crystal	space group	system	functional	remark	result
CoSi	P213	Sn on Co's site	r2SCAN meta-GGA	not checked against measurements; may not be converged with the cell's size	ΔE_f relative to the most stable Sn site (Co-rich limit set by E_f = 0 for a native defect) 4.54 eV; ΔE_f relative to the most stable Sn site (Si-rich limit set by E_f = 0 for a native defect) 1.19 eV; formation energy relative to the most stable Sn site, at the midpoint of the chemical potential range 2.87 eV
orthorhombic NiSi (nickel monosilicide)	Pnma, #62	Sn_Si	r2SCAN meta-GGA	not checked against measurements	ΔE_f relative to the most stable Sn site (Ni-rich limit set by E_f = 0 for a native defect) 0.00 eV; ΔE_f relative to the most stable Sn site (Si-rich limit set by E_f = 0 for a native defect) 0.00 eV; formation energy relative to the most stable Sn site, at the midpoint of the chemical potential range 0.00 eV
tetragonal MoSi₂ (molybdenum disilicide)	I4/mmm, #139	Sn_Mo	r2SCAN meta-GGA	not checked against measurements; may not be converged with the cell's size	ΔE_f relative to the most stable Sn site (Mo-rich limit set by E_f = 0 for a native defect) 7.95 eV; ΔE_f relative to the most stable Sn site (Si-rich limit set by E_f = 0 for a native defect) 0.00 eV; formation energy relative to the most stable Sn site, at the midpoint of the chemical potential range 3.53 eV